Simulation summary

| Formula | System | Method | Shortest interfacial O-Ti bond, adsorbate O to substrate Ti [Å] |
|---|---|---|---|
| OH adsorbed on the clean TiN(100) surface | coverage 0.86 per nm², intact | RPBE | 1.89 |